Simulation summary

| Formula | Space group | Functional | Bulk modulus [GPa] |
|---|---|---|---|
| rhombohedral Li4Zn3S5 | R3m | r2SCAN | 52 |